r²SCAN run on AgAu3Ga in P2_1/m finished: formation energy from the elements = -0.06 eV atom⁻¹
r²SCAN run on W3NiB3 in Cmcm finished: formation energy from the elements = -0.44 eV atom⁻¹
r²SCAN run on Pt2ZnAl in I4/mmm finished: formation energy from the elements = -0.85 eV atom⁻¹
r²SCAN run on Rb3NaCa2F9 in P-3m1 finished: formation energy from the elements = -3.22 eV atom⁻¹